Computed values

| Compound | Space group | System | Theory | Remark | Result |
|---|---|---|---|---|---|
| CaSiS3 | Pm-3m | - | PBEsol | - | Poisson's ratio from the Hill-averaged bulk and shear moduli 0.271; longitudinal wave velocity of the polycrystalline aggregate 6.819 km/s; transverse acoustic velocity vT in polycrystalline form 3.822 km/s; Debye temperature (elastic) 472.0 K |
| HfFeNiSi2 | Cccm | - | LDA | - | volume 12.9 Å³/atom |
| Y2S2Se | Immm | on the lattice of Bi2S2Se | LDA | doubtful | harmonic mean of the directional hole effective masses 0.398 mₑ |
| CaK2Se2 | P-3m1 | (10-10) in-plane biaxial strain of +1.6%, no out-of-plane cell relaxation | HSE06 | - | electron effective mass m* 0.27 mₑ |
| Ba2EuSb2 | P-3m1 | - | r2SCAN | without LO-TO splitting | highest phonon wavenumber at q = 0 (without LO–TO splitting) 122 cm^-1 |
| Li2PbMnCl6 | P-1 | spins 120° spiral | HSE06 | - | theoretical band gap 4.57 eV |
| TiAg2Al | Fm-3m | - | HSEsol | - | mean density of states in a window of roughly ±0.2 eV centred on EF 0.398 states/eV per atom; average Fermi velocity 5.512 10⁵ m/s; modulus of rigidity (Hill average) 36.06 GPa; Young's modulus E in the Hill approximation 99.33 GPa; elastic tensor component C11 145.7 GPa; elastic tensor component C12 129.3 GPa |
| SbSeCl | Cm | - | r²SCAN+D3(BJ) | doubtful: it includes the strain energy of another functional's geometry | heat of formation -0.58 eV per atom |
| BaLa4Y4 | I4/mmm | lattice parameters set to BaEu4Y4 values | PBEsol | - | ⟨dNN⟩ 3.566 angstrom; average nearest-neighbor distance at the 12-coordinate La site 3.639 angstrom |
| RbIrSbO6 | P312 | +5.4% shear strain between [11-20] and [0001] | HSE06 | - | theoretical band gap 1.25 eV |
| ZrTeSe4 | C2/m | (100) plane strained biaxially by -3% | GW (G0W0@r²SCAN) | - | theoretical min. direct gap 0.959 eV |
| ZnAs2Te | R3m | +1% biaxial strain in the (0001) plane, other dimensions held | r²SCAN+D4 | doubtful | electron effective mass m* 0.23 mₑ |
| InAlAs2 | P3m1 | - | PBEsol | - | volume 25.4 Å³/atom |
| Mg5OSe4 | Immm | - | PBEsol | - | heat of formation -1.39 eV per atom |
| Hf4Si2GeZn | P-6m2 | - | PBEsol | - | heat of formation -0.37 eV per atom |
| PF3 | Ama2 | - | r²SCAN+D3(BJ) | - | 50th-percentile optical transition energy 11.98 eV |